Simulation summary

the reaction Mo(EtCp)* + O* → Mo* + cyclo[C(CH2CH3)(O)CHCHCHCH]* on Mo(110) was studied in optB88-vdW//rev-vdW-DF2 (remark: the same calculation in rev-vdW-DF2 missed its lab check; a lower path, on which other bonds change too, may exist), where its E_act vs. separately adsorbed reactants equals 2.66 eV.
CHC* + O* -> C2* + OH* on Ru (10-15) was studied in optB88-vdW//rev-vdW-DF2 (remark: the same calculation in rev-vdW-DF2 missed its lab check; a lower path, on which other bonds change too, may exist), where its E_act vs. separately adsorbed reactants equals 2.15 eV.